DFT results

1. orthorhombic Ba3Al2Si2 [Immm, #71]: DFT-PBEsol formation energy -0.38 eV per atom
2. rock-salt LaP [Fm-3m], -1.2% biaxial strain in the (001) plane: RPBE energy relative to the unstrained cell 4.753 meV/atom, mean in-plane stress, positive in tension -2.239 GPa
3. orthorhombic AlNbO4 [Cmmm, #65], +1% axial strain in the [001] direction: LDA (VWN) theoretical smallest direct gap 1.461 eV
4. GaAl3N4 [P-43m]: PW91 mean electron effective mass 0.35 electron masses